First-principles data

Within HSE06, P substituting for Se (next to 1 Mn and 2 Pt) in a sheet of MnPt2Se6 (1 in 18) (remark: doubtful) is found to have an electron affinity χ of 5.02 eV.
a (11-20)-oriented GaIn3PSb3 surface in R3m (11.1 Å thick film) was studied in HSE06, where its electron affinity χ equals 3.83 eV.
Within PBEsol, a (11-20)-oriented Zn4CdSeTe4 surface in R3m (4.3 Å thick film) is found to have an electron affinity χ of 3.17 eV.
a (001)-oriented IrCs2OCl5 surface in Cmcm (17.3 Å thick film) was studied in HSE06, where its electron affinity χ equals 4.60 eV.
a (010)-oriented Sr2GeNAs surface in P2_1/m (3.9 Å thick film) was studied in mBEEF, where its electron affinity χ equals 2.81 eV.
A sheet of ZrSSe in Pmn2_1 (1L) was studied in r2SCAN+D3(BJ)-ATM, where its electron affinity χ equals 5.18 eV.
Within r2SCAN+D3(BJ), a sheet of SnCu2Br6 in R-3 (4-layer stack) is found to have an electron affinity χ of 5.50 eV.
A sheet of ScTeI in P3m1 (1L) was studied in HSE06+D3(BJ) (remark: doubtful), where its electron affinity χ equals 3.26 eV.
A sheet of Sb2STe2 in P2/m (1L) was studied in LDA, where its electron affinity χ equals 5.01 eV.
The (010) surface of RuSbAs in P21/c (12.8 Å film) was studied in PBEsol, where its electron affinity χ equals 4.78 eV.
A sheet of Hf2Zr3Se7Te3 in Cm (1 layer) was studied in r2SCAN, where its electron affinity χ equals 4.98 eV.
a (100)-oriented Zn3Hg2Se5 surface in Imm2 (6.2 Å thick film) was studied in r2SCAN, where its electron affinity χ equals 4.13 eV.
The (100) surface of Tl5BiSe4 in C2/m (8.4 Å film) was studied in HSE06, where its electron affinity χ equals 3.41 eV.
Within HISS+SOC, the (100) surface of perovskite SrHfS3 in Pnma (3.5 Å film) is found to have an electron affinity χ of 4.07 eV.
a (010)-oriented SrCF surface in C2/m (6.1 Å thick film) was studied in HSE06, where its electron affinity χ equals 0.87 eV.
a (101)-oriented beta-silver cadmium iodide surface in I-42m (22.7 Å thick film) was studied in r2SCAN, where its electron affinity χ equals 3.85 eV.